Calculated properties

GGA-PBEsol run on Ba₃Ca [#123] finished: intrinsic resistivity at 300 K = 84.9 μΩ·cm